Calculated properties

Ga2InS4 [Pm, no. 6] was studied in rev-vdW-DF2, where its mean distance from In to its 3 nearest neighbours equals 2.598 Å and its mean distance from Ga to its 3 nearest neighbours equals 2.390 Å.